Compound & System & Method & Remark & ⁶⁷Zn quadrupole coupling constant (C_Q) [MHz] \\
\hline
low-density non-crystalline InGaZnO4 (mass density 5.53 g/cm³) & Zn atom (bonded to 4 O; 3.90 Å from the defect) at an O vacancy (charge 0; the missing O was bonded to 2 In and 1 Ga; nearest metals Ga at 1.2 Å, In at 1.8 Å, In at 2.6 Å, Ga at 3.3 Å and Zn at 3.6 Å) & LAK on r2SCAN geometries & such values missed their lab check; a learned potential made the glass & 14.5 \\